Calculated properties

| crystal | space group | case | theory | remark | result | lab value |
|---|---|---|---|---|---|---|
| Ru2TaTi | P4/mmm | - | DFT-PBEsol | - | DOS near E_F (about ±0.2 eV) 0.773 states/eV per atom; mean magnitude of the group velocity on the Fermi surface 3.465 10⁵ m/s; Voigt–Reuss–Hill shear modulus 86.03 GPa; Hill Young's modulus E_H 231.7 GPa; second-order elastic constant C11 379.2 GPa; second-order elastic constant C12 154.0 GPa | - |
| 3C-Ag | - | at 15 GPa | DFT-r2SCAN | - | DOS near E_F (about ±0.2 eV) 0.238 states/eV per atom; mean magnitude of the group velocity on the Fermi surface 15.32 10⁵ m/s; direction-averaged Drude plasma frequency 9.786 eV; ⟨ρλ⟩ (orientational average) 7.971 10⁻¹⁶ Ω m² | Ag (Fm-3m) at ambient pressure: plasma energy = 9.2 eV (Drude fit with constant interband permittivity) |
| Cr | Im-3m | at 4 GPa | DFT-r2SCAN | - | DOS near E_F (about ±0.2 eV) 0.609 states/eV per atom; mean magnitude of the group velocity on the Fermi surface 5.755 10⁵ m/s | - |
| AgCuRuTi | I-4m2 | - | DFT-PBE | doubtful | DOS near E_F (about ±0.2 eV) 0.412 states/eV per atom | - |
| ZrTiN2 | P-6m2 | - | DFT-PBE | - | DOS near E_F (about ±0.2 eV) 0.273 states/eV per atom; mean magnitude of the group velocity on the Fermi surface 4.250 10⁵ m/s | - |
| MAX-phase CGeTi2 | - | - | AM05 | - | DOS near E_F (about ±0.2 eV) 0.395 states/eV per atom | - |
| cubic O3Re | - | - | DFT-PBEsol | - | DOS near E_F (about ±0.2 eV) 0.216 states/eV per atom; mean magnitude of the group velocity on the Fermi surface 8.772 10⁵ m/s | - |
| rock salt NTi | Fm-3m | - | RPBE | - | DOS near E_F (about ±0.2 eV) 0.405 states/eV per atom; mean magnitude of the group velocity on the Fermi surface 7.292 10⁵ m/s; direction-averaged Drude plasma frequency 7.874 eV; ⟨ρλ⟩ (orientational average) 5.964 10⁻¹⁶ Ω m² | plasma energy = 7 eV |
| AuLiSn | P6_3/mmc | - | DFT-r2SCAN | - | DOS near E_F (about ±0.2 eV) 0.262 states/eV per atom | - |
| rock-salt LaTe | Fm-3m | - | DFT (LDA) | - | DOS near E_F (about ±0.2 eV) 0.555 states/eV per atom; mean magnitude of the group velocity on the Fermi surface 8.505 10⁵ m/s; Voigt–Reuss–Hill shear modulus 24.57 GPa; Hill Young's modulus E_H 65.70 GPa; second-order elastic constant C11 175.2 GPa; second-order elastic constant C12 13.17 GPa | - |
| B32 LiZn | - | +1.8% shear strain between [001] and [110] | DFT-r2SCAN | - | DOS near E_F (about ±0.2 eV) 0.293 states/eV per atom; mean magnitude of the group velocity on the Fermi surface 10.64 10⁵ m/s; direction-averaged Drude plasma frequency 8.101 eV; ⟨ρλ⟩ (orientational average) 8.408 10⁻¹⁶ Ω m²; strain energy per atom 0.565 meV/atom; shearing stress 0.781 GPa | - |
| CaGaO | P4/nmm | on the lattice of CaGaN | r2SCAN+D3(BJ) | - | DOS near E_F (about ±0.2 eV) 0.244 states/eV per atom | - |
| CuInPt2 | P4/mmm | - | optB88-vdW | - | DOS near E_F (about ±0.2 eV) 0.264 states/eV per atom; mean magnitude of the group velocity on the Fermi surface 6.135 10⁵ m/s | - |
| AlN2Ti | P-4m2 | - | optB88-vdW | - | DOS near E_F (about ±0.2 eV) 0.573 states/eV per atom; mean magnitude of the group velocity on the Fermi surface 2.978 10⁵ m/s | - |
| rhombohedral Sb | R-3m | - | DFT-r2SCAN | doubtful | DOS near E_F (about ±0.2 eV) 0.085 states/eV per atom | - |
| NaCl-type CHf | - | +1% biaxial strain in the (001) plane | DFT-r2SCAN | - | DOS near E_F (about ±0.2 eV) 0.122 states/eV per atom; strain energy per atom 4.354 meV/atom; direction-averaged in-plane stress σ_ip (positive for tension) 5.470 GPa | - |